{"formula": "LaY3Hf4O14", "sg": "R-3m", "case": "-1% biaxial strain in the (0001) plane", "xc": "DFT (PBEsol)", "remark": "doubtful", "hole mass (harmonic mean over directions) [m_e]": 0.753}
{"formula": "rhombohedral In2Al5P7", "sg": "R3m", "case": "at the lattice parameters of Ga2Al5P7", "xc": "r2SCAN meta-GGA", "hole mass (harmonic mean over directions) [m_e]": 0.407}
{"formula": "cubic NaAg2AlF6", "sg": "Fm-3m", "case": "external pressure of 1.5 GPa", "xc": "TASK", "remark": "doubtful", "hole mass (harmonic mean over directions) [m_e]": 2.774}
{"formula": "monoclinic Mg2PbO4", "sg": "C2/m", "xc": "mTASK", "remark": "doubtful", "hole mass (harmonic mean over directions) [m_e]": 2.571}
{"formula": "In4Ga2Se5S", "sg": "P3m1", "xc": "MS-B86bl", "hole mass (harmonic mean over directions) [m_e]": 0.308}
{"formula": "Mg2CuAs2O8", "sg": "P-1", "xc": "MS-B86bl", "remark": "doubtful", "hole mass (harmonic mean over directions) [m_e]": 3.424}
{"formula": "La2MoO6", "sg": "I-42m", "xc": "DFT (PBEsol)", "remark": "doubtful", "hole mass (harmonic mean over directions) [m_e]": 2.115}
{"formula": "trigonal LuAgMo2O8", "sg": "P-3m1", "case": "external pressure of 5 GPa", "xc": "DFT (PBEsol)", "remark": "doubtful", "hole mass (harmonic mean over directions) [m_e]": 4.807}